Calculated properties

According to r2SCAN, Mo-segregated Ir(111)/wz-AlN(000-1) coincidence interface, N-terminated (most stable interstitial site, one solute atom per 0.77 nm², matched at 4:3 surface cells, rotated by 30°, AlN strained by 1% and 1%) (remark: not checked against measurements; an idealized interface, with no sites tried inside the AlN) has a segregation energy from a substitutional site in bulk Ir (negative if bound) of 0.16 eV.

According to BEEF-vdW on rescaled rev-vdW-DF2 geometries, migration of the P atom deeper into Ru at its (10-11) surface (1.5 P atoms/nm², from the most stable surface site to the most stable site 2.15–4.3 Å below the surface) (remark: not checked against measurements; the saddle leads to a state with a displaced host atom) has an overall barrier (without zero-point energy) of 5.42 eV.

At the DD-PBE0 on HSE06 geometries level, Si on Zr's site next to interstitial H in monoclinic ZrO2 (space group P21/c) (charge 0, spin 1/2, about C1 symmetry, nucleus: O with 1 Si at 1.64 Å and 2 Zr at 2.16 to 2.17 Å, 1.64 Å from the atom with the most spin) (remark: this charge is never the stable one) shows an isotropic ¹⁷O hyperfine coupling a of -13.7 MHz, an axial ¹⁷O hyperfine coupling b (A∥ = a + 2b) of -6.26 MHz, a quadrupole coupling eQVzz/h of ¹⁷O of 2.42 MHz and a net spin on the atom (in its Voronoi cell) of 0.034 electrons.

At the r2SCAN ΔSCF on r2SCAN+rVV10 geometries level, an O atom (bonded to C, and to Ir of the surface) of intact adsorbed Co(CO)3(NO) on (111) surface of iridium with 25% of its fcc hollows occupied by oxygen in a 2×2 superstructure (surface coverage 0.98 nm⁻²) (remark: not checked against measurements; partly dissociated, with a bond stretched by over 18%; at best metastable, as a reacted form is lower) shows a core-level O 1s binding-energy shift (relative to O bonded to C in gaseous Co(CO)3(NO), after adding the adsorbate-free surface's work function) of -3.73 eV, an initial-state part of the O 1s shift (relative to O bonded to C in gaseous Co(CO)3(NO), after adding the adsorbate-free surface's work function) of -0.32 eV and a final-state (screening) part of the O 1s shift (relative to O bonded to C in gaseous Co(CO)3(NO), after adding the adsorbate-free surface's work function) of -3.41 eV.

According to r2SCAN ΔSCF on HSE06 geometries, a Si atom (bonded to 4 Si at 2.34 to 2.58 Å; 2.1 Å from the defect's centre; 6.3 Å into the Si from the interface) at a Si vacancy (charge -1; spin moment 1 μB; 7.7 Å into the Si from the interface) in a stack of SiO2/Si(001) interface at a compressive biaxial strain of 1.5% (remark: atoms' shifts narrowly missed their lab check; one small model of the interface; the mean of any spin-split line; the frozen core made Si's shifts 12% too large in test molecules; not converged with the cell's size) has a core-level Si 2p binding-energy shift (relative to the mean line inside the Si without the defect) of -0.68 eV.

At the TASK level, a Ga vacancy near the interface of pseudomorphic Al0.25Ga0.75N on GaN(0001) (6.1 Å into the Al0.25Ga0.75N from interface 2, the N face, (000-1), of GaN against Al0.25Ga0.75N, at a site bonded to 4 N) (remark: one site in one model; a metastable level in HSE06; the defect moves or rebonds away from this site; includes a wider rearrangement of the stack; not converged with the cell's size; the same calculation in HSE06 missed its lab check) shows a transition level above valence band of GaN (+3/+2) of 0.42 eV.

At the HSE06 level, the Se–Au complex (Se_Si–Au_Si) in silicon (N↑ − N↓ equivalent to 2 μB at q = +1 and 1 μB at q = 0) (remark: the spin is unsure; such barriers missed their lab check, and real ones can be far lower) shows a Marcus capture barrier (electron capture at charge +1) of 0.34 eV and a Marcus capture barrier (hole capture at charge 0) of 0.18 eV.

At the r2SCAN-D4/SMD//B3LYP-D4 level, the aqueous cleavage of the Si-O bond of Si(OH)3-OPO(OH)2 (a cluster model of phosphosilicate glass) by OH⁻ with N(CH3)4⁺ (1 M pre-complexed etchant, +3 explicit H2O, associative route) (remark: this method missed its lab check) shows a Gibbs energy of the reactant complex relative to the separated reactants (25 °C) of -105.3 kJ/mol, a Gibbs energy of the first transition state relative to the separated reactants (Si-O forms and H transfer, 25 °C) of -58.8 kJ/mol, a Gibbs energy of the intermediate relative to the separated reactants (adduct, 25 °C) of -61.8 kJ/mol, a Gibbs energy of the second transition state relative to the separated reactants (Si-O breaks, 25 °C) of -53.2 kJ/mol and a Gibbs energy of the product complex relative to the separated reactants (25 °C) of -104.6 kJ/mol.